{"formula": "regular O atom (as a self-trapping site) near the interface of amorphous HfO2 on amorphous In3GaZn2O8", "case": "6.2 Å deep in the a-HfO₂ layer measured from interface 2, bonded to 2 Hf", "xc": "HISS", "remark": "one site in one model; the same calculation in HSE06 missed its lab check", "+2/0 trap level above the valence band edge of amorphous In₃GaZn₂O₈ [eV]": 1.49}
{"formula": "near-interface oxygen vacancy in a-Al₂O₃/a-In₃GaZn₂O₈", "case": "z = 1.3 Å into amorphous Al₂O₃, with z = 0 at interface 1", "xc": "r2SCAN", "remark": "one site in one model; one charge is only metastable; the same calculation in HSE06 missed its lab check", "+1/0 trap level above the valence band edge of amorphous In₃GaZn₂O₈ [eV]": 1.77}